We ran DFT (PBE) on potassium metavanadate (KVO3) (Pm-3m) and found that its heat of formation is -2.1 eV per atom. When KVO3 (orthorhombic, Pbcm) is measured, the formation enthalpy is -1170 kJ/mol.